First-principles data

gas-phase dissociative electron attachment e⁻ + CuCp(PMe3) → Cu(PMe3)⁻ (as loosely held pieces) + Cp by ωB97M-V//ωB97X-D3(BJ) (remark: not checked against measurements) → thermodynamic threshold energy at 0 K 3.15 eV
4H-SiC (space group P63mc), Zn on C's site, 4H polytype, hexagonal (h) C site, neutral, 2 unpaired electrons, 1e20 defects/cm³, averaged over directions by HSE06 (partly with r²SCAN force constants) + T-matrix and Boltzmann transport (remark: the same calculation in r2SCAN missed its lab check; leaves out scattering by the defect's spin or reorientation; may not be converged in the phonon mesh; from a small supercell, whose images affect the defect strongly) → drop in κ_lat at T = 300 K 71 %, 1/κ_defective − 1/κ_pristine at 300 K 5.1 m K/kW
amorphous In-Ga-Zn oxide (In:Ga:Zn = 2:1:1), Zn atom (bonded to 4 O; 3.34 Å from the defect) at an O vacancy (charge +2; the missing O was bonded to 1 In, 2 Ga and 1 Zn; nearest metals Ga at 2.1 Å, Ga at 2.2 Å, In at 2.7 Å, Ga at 3.0 Å and Zn at 3.1 Å) by LAK on r²SCAN geometries (remark: such values missed their lab check; a learned potential made the glass; includes a lasting rearrangement of the glass; the sign means little, as η is near 1) → nuclear quadrupole coupling constant C_Q of ⁶⁷Zn -16.3 MHz
Si2N2O film on the Si(001) substrate, N dangling bond (backed by two Si) (charge -1; 4.5 Å into the amorphous Si2N2O from the interface; nearest its centre are N at 0.0 Å, Si at 1.6 Å and Si at 1.6 Å) in a stack by PBEsol on HSE06 geometries (remark: atoms' shifts narrowly missed their lab check; one small model of the interface) → initial-state N 1s binding energy shift due to the defect, for a single atom 0.0 Å from the defect centre -2.52 eV, defect-induced initial-state Si 2p binding-energy shift for one atom 1.6 Å from the defect center (lower-valued of 2 site types at that distance) -1.37 eV, defect-induced Si 2p XPS binding energy shift in the initial-state approximation for the one atom of the higher-valued of 2 types located 1.6 Å from the center of the defect -1.17 eV, defect-induced initial-state N 1s binding-energy shift for one atom 2.8 Å from the defect center (lower-valued of 2 site types at that distance) -0.77 eV, defect-induced N 1s XPS binding energy shift in the initial-state approximation for the one atom of the higher-valued of 2 types located 2.8 Å from the center of the defect -0.69 eV, initial-state O 1s binding energy shift due to the defect, for a single atom 2.8 Å from the defect centre -0.52 eV
gaseous ZrCl(NH2), name: amidochlorozirconium by ωB97M-V//ωB97X-D3(BJ) (remark: not checked against measurements; a ground state's spin is unsure) → vertical ionisation energy (VIE) 6.68 eV, adiabatic ionisation energy 6.50 eV, EA_v 0.88 eV, AEA 1.03 eV
amorphous ternary oxide containing indium and zinc in a mole ratio of 1 to 3, O atom (bonded to 1 In and 3 Zn; 3.88 Å from the defect) at an O vacancy holding two H (charge +2; as one H on metal and a hydroxyl; the missing O was bonded to 3 In and 1 Zn; nearest metals Zn at 2.1 Å, In at 2.1 Å, In at 2.2 Å, In at 2.7 Å and Zn at 2.8 Å) by LAK on r²SCAN geometries (remark: such values missed their lab check; a learned potential made the glass) → electric quadrupole coupling constant C_Q of the O-17 nucleus -2.77 MHz
Be-alloyed rock-salt MgO containing 2 Be in place of Mg per 16 formula units, one quasi-random cell, (111) film at +2% biaxial strain, space group P1, pseudocubic axes a ≤ b ≤ c, single domain at 0 K and fixed strain by r²SCAN+rVV10 with PBEsol's Born charges and ε∞ (remark: this method missed its lab check; r2SCAN+rVV10 misses the rise in permittivity seen in real (Be,Mg)O films) → average static dielectric constant 10.3, out-of-plane static dielectric constant 10.1, static dielectric constant along a 9.97, zero-frequency dielectric constant for E ∥ b 10.0, static relative permittivity along the c axis 11.0
Rh(111) (clean surface), Cl atom (bonded to H, and to Rh of the surface) of intact adsorbed HCl, adsorbed at an areal density of 1.01/nm² by RPBE ΔSCF on r²SCAN+rVV10 geometries (remark: at best metastable, as a reacted form is lower) → BE(Cl 2p3/2) relative to the Fermi edge with single-line experimental calibration 200.32 eV
rutile-structured SnO2(110) after surface fluorination to 9.3 F/nm², reaction Sn(acac)2* + F* + Sn(acac)2(g) → Sn(acac)3* + SnF(acac)(g) at a top Sn atom (originally bonded to 5 O and 1 F), in-plane supercell area: 1.29 nm2 by rev-vdW-DF2//r²SCAN+rVV10 (remark: not checked against measurements; a state may be metastable; crowded by its periodic images; sensitive to the slab's thickness) → reaction energy of ligand uptake 0.24 eV
bare Cu(111) versus hydroxylated monoclinic ZrO2(-111), with 4.5 bridging OH per nm², initial uptake of HfCl4 after the inhibitor acetylacetone (enol) (100 Pa; a full layer wherever it stays), under 10 Pa of precursor by transition-state theory on optB88-vdW//r²SCAN+rVV10 (no better than guessing on published processes) (remark: r2SCAN+rVV10 missed its lab check on sticking probabilities; first steps on ideal surfaces, not a film's selectivity; the limits are for a further step that takes 1 s or no time; this approach missed its lab check on selectivity; uptake on Cu(111) may be too high; uptake on ZrO2 is rough) → lower bound on log10 of the ratio of uptake rates, Cu(111) to ZrO2, at 150 °C 0.4, lower bound on log10 of the ratio of uptake rates, Cu(111) to ZrO2, at 250 °C -1.9, lower bound on log10 of the ratio of uptake rates, Cu(111) to ZrO2, at 350 °C -3.5, upper estimate of log10 of the uptake rate on Cu(111) relative to ZrO2 at 150 °C 8.5, upper estimate of log10 of the uptake rate on Cu(111) relative to ZrO2 at 250 °C 7.7, upper estimate of log10 of the uptake rate on Cu(111) relative to ZrO2 at 350 °C 7.1
Hf0.5Zr0.5O2 (Pca2₁) doped with Si at 6.25% of the cation sublattice, (111) film, -2% biaxial strain, Hf15Zr15Si2O64 SQS cell, homogeneous polarization switching with polar and spacer layers interchanged by r²SCAN+rVV10 → VTS per cation 33.10 Å3, theoretical band gap (at the transition state) 4.73 eV
Al_Mo in MoSi2(10-11) (hexagonal, Si termination, site depth 4.6 Å) by rev-vdW-DF2 (remark: this method missed its lab check on pure metals) → Al_Mo defect formation energy with chemical potentials from solid Al and solid Mo 2.88 eV
Ti-doped Σ9 (114)[1-10] symmetric tilt grain boundary in bcc Mo, replacing Mo at the most open boundary site, coverage of one solute atom per 0.84 nm² by r²SCAN (remark: this method missed its lab check) → segregation energy relative to a substitutional site in bulk Mo (negative = favorable segregation) -0.26 eV
gas-phase ion-pair formation e⁻ + MoCl4(OMe) → MoCl4⁻ + OCH3⁺ (rearranged) + e⁻ by r²SCAN-D4//ωB97X-D3(BJ) (remark: not checked against measurements) → thermodynamic threshold energy at 0 K 7.21 eV
decomposition of surface-bound SiH3SiH to surface-bound SiH3 and SiH on silicon-terminated NbSi2(10-12) by harmonic transition-state theory on optB88-vdW//rev-vdW-DF2 (remark: the same calculation in rev-vdW-DF2 missed its lab check on barriers) → log10 of the rate constant of the forward reaction in s⁻¹ at 200 °C 7.4, log10 of the rate constant of the forward reaction in s⁻¹ at 300 °C 8.3, log10 of the rate constant of the forward reaction in s⁻¹ at 400 °C 8.9, log10 of the reverse rate constant in s⁻¹ at 300 °C, per site at unit coverages 4.1
native oxide of Co metal (wurtzite CoO(0001) model, 5.7 bridging OH groups per nm²), reaction O-H* + HfCl4 → O-HfCl3* + HCl at a full inhibitor layer of butanethiol (bound by BuSH + OH* → C4H9S* + H2O; 5.7 per nm²), less one molecule per cell,, A = 1.40 nm², P = 10 Pa by transition-state theory on r²SCAN+rVV10 (remark: not checked against measurements; from a constrained structure, not a true saddle; the top may be a constrained point on the way into the layer; with estimated vibrations) → log10 of the net rate per site in s⁻¹ at 150 °C, ignoring competing reactions -3.5, log10 of the net rate per site in s⁻¹ at 250 °C, ignoring competing reactions -3.0, log10 of the net rate per site in s⁻¹ at 350 °C, ignoring competing reactions -2.5
gas-phase reaction WF6 + cyclo[OSiH2OSiH2] → W(OSiH2OSiH2F)F5, second reactant: a molecular model of a siloxane ring of two Si; surface modeled: silica by transition-state theory with Eckart tunneling on PBE0-D3(BJ)//ωB97X-D3(BJ) (remark: not checked against measurements; overstated, as the saddle lies below the reactants) → common logarithm of the high-pressure limiting rate coefficient in cm³ molecule⁻¹ s⁻¹ at 100 °C -15.0, common logarithm of the high-pressure limiting rate coefficient in cm³ molecule⁻¹ s⁻¹ at 200 °C -14.8, common logarithm of the high-pressure limiting rate coefficient in cm³ molecule⁻¹ s⁻¹ at 300 °C -14.7, common logarithm of the high-pressure limiting rate coefficient in cm³ molecule⁻¹ s⁻¹ at 400 °C -14.6
2×1-reconstructed (100) face of silicon with one hydrogen atom chemisorbed on every dimer atom, band of the umbrella of CH3 bonded to Si (3 modes per cell) at the reacting site after the step Si-H* + SiMe3Cl → Si-SiMe3* + HCl, slab model with a cell area of 1.2 nm² by GGA-PBEsol (remark: the product may have lower forms) → intensity-weighted harmonic frequency ΣI_iω_i/ΣI_i 1199 1/cm
non-polar orthorhombic (Pbcn) HfO2 with Al on 6.25% of the cation sites and Ta on 6.25% of the cation sites, stress-free, one quasi-random Hf28Al2Ta2O64 cell by DFT-LDA (remark: not checked against measurements) → shortest pseudocubic lattice parameter 4.849 Å, intermediate axis length of the pseudocubic unit cell 5.105 Å, longest pseudocubic lattice parameter 5.597 Å
adsorbed O2 on Al/Co-terminated CoAl(110) by RPBE//rev-vdW-DF2 (remark: the same calculation in rev-vdW-DF2 missed its lab check on binding energies; some starts fell apart, so it may be short-lived) → harmonic free energy of adsorption at 10 Pa and 200 °C -0.22 eV, harmonic free energy of adsorption at 10 Pa and 300 °C 0.03 eV, harmonic free energy of adsorption at 10 Pa and 400 °C 0.27 eV
CH3C(CH2)NC(CH3)NC(CH2)CH3(ads) → CH3C(CH2)NC(CH3)NCCH3(ads) + CH2(ads) on δ-Ni2Si(100) with Ni termination, axes b < a < c by harmonic transition-state theory on RPBE//rev-vdW-DF2 → log10 of the rate constant of the forward reaction in s⁻¹ at 200 °C -0.9, log10 of the rate constant of the forward reaction in s⁻¹ at 300 °C 1.6, log10 of the rate constant of the forward reaction in s⁻¹ at 400 °C 3.4, log10 of the reverse rate constant in s⁻¹ at 300 °C, per site at unit coverages 9.5
the gas-phase dissociative electron attachment e⁻ + SeHBr → SeBr + H⁻ by CCSD(T)//ωB97X-D3(BJ) (remark: not checked against measurements) → thermodynamic threshold energy at 0 K 2.27 eV
conversion of MoO2F2 and SiH3N(CH3)2 into MoO2(N(CH3)2)F and SiH3F by ligand exchange in the vapor phase by transition-state theory with Eckart tunneling on PBE0-D3(BJ)//ωB97X-D3(BJ) (remark: not checked against measurements; overstated, as the saddle lies below the reactants) → common logarithm of the high-pressure limiting rate coefficient in cm³ molecule⁻¹ s⁻¹ at 100 °C -12.9, common logarithm of the high-pressure limiting rate coefficient in cm³ molecule⁻¹ s⁻¹ at 200 °C -13.6, common logarithm of the high-pressure limiting rate coefficient in cm³ molecule⁻¹ s⁻¹ at 300 °C -14.0, common logarithm of the high-pressure limiting rate coefficient in cm³ molecule⁻¹ s⁻¹ at 400 °C -14.2
vacant O site in amorphous In–Ga–Zn oxide (In:Ga:Zn = 1:1:2), site-averaged (5 sites), O site coordinated by 2 In + 2 Zn by HSE (remark: a learned potential made the glass; not checked against measurements; the RPA puts such levels lower in energy; some of its traps are shallow in r2SCAN, and may ionise in a larger cell) → EC − ε(+2/0) after any downhill hop in each charge state 0.33 eV